Computed values

Cl diffusing inward at the Si-terminated hexagonal MoSi2(10-11) surface, from the most stable adsorbed state of Cl to its most stable absorbed state at depth ≤ 2.15 Å, at 1.4 atoms/nm² | RPBE + harmonic transition-state theory on rescaled rev-vdW-DF2 geometries and vibrations (remark: not checked against measurements; a lower route may have been missed; the saddle leads to a state with a displaced host atom) | lg(k/s⁻¹) at 200 °C -71.5 | lg(k/s⁻¹) at 300 °C -57.0 | lg(k/s⁻¹) at 400 °C -46.7
As2Se3 glass, reaction As-Se + H2 → As-H + H-Se of one molecule with one As-Se bond, attack on the As of an AsSe3 unit at one 2.44 Å bond chosen for a low saddle point, leaving Se shared by 2 As with a bridging angle of 84° | transition-state theory on r²SCAN+rVV10 (remark: not checked against measurements; a learned potential made the glass; other bonds change too; may be several orders of magnitude too high; no tunnelling or back reaction) | log₁₀ k (k in s⁻¹, from the reactant complex, 25 °C) -2.3 | decadic logarithm of the rate in s⁻¹, normalised per bond, with the dissolved molecules in equilibrium with 1 bar of gas at 25 °C -12.5